Calculated properties

* HfVZrCrN4 (Pmm2, #25): TM formation energy -1.35 eV/atom
* RaB2SnO6 (R-3, #148), V_Ra^{×} center, 40-atom cell: PBEsol0 (remark: doubtful: the cell's symmetry or starting geometry may have kept it from a lower structure) calculated gap between filled and empty levels 0.647 eV
* Ta3NbV2N3 (P1, #1): GGA-PBEsol density of states within about 0.4 eV of the Fermi level 0.498 states/eV per atom, energy of mixing from TaNbN and TaVN in the Cm structure 14.29 meV/atom
* Sn5Te6 (C2/m, #12), I_Te center (site 1 of 2), 1 in 18: r²SCAN+SOC (remark: doubtful: it includes the strain energy of another functional's geometry) substitution energy -0.60 eV
* D019 WIr3 (P63/mmc, #194), Ni_Ir center, 1 in 18: r2SCAN meta-GGA substitution energy 0.57 eV
* Mg3Ru2PtSn3(10-10) surface (P-62m, #189), 19.4 Å film: HSE03 (remark: doubtful) density of states within about 0.2 eV of the Fermi level 0.367 states/eV per atom
* La2TiMn3B4 (C222, #21): GGA-PBEsol density of states within about 0.4 eV of the Fermi level 0.718 states/eV per atom, spin polarisation near the Fermi level 1.56 %, largest spin moment on one atom 1.062 μB
* K2MnGeF6(10-10) surface (R-3, #148), 3.5 Å film: PBEsol+U largest spin moment on one atom 4.663 μB
* CuAl2Se3I(010) surface (Cm, #8), 3.9 Å film: r²SCAN+D3(BJ)-ATM surface energy 0.47 J/m2
* CrRh2Ni5 (Pbam, #55), V_Ni^{×} center (site 3 of 3), 32-atom cell: r2SCAN meta-GGA mean outward shift of the defect site's first shell of neighbours -0.029 Å, largest shift of a host atom 0.115 Å
* ScAgTe2 (R3m, #160), V_Te^{×} center (6-fold site), 28-atom cell, from the pure elements: SevenNet-0 (machine-learned potential) formation energy 2.00 eV
* Sc2RuBi (P4/mmm, #123): MACE-MPA-0 (machine-learned potential) formation energy -0.54 eV/atom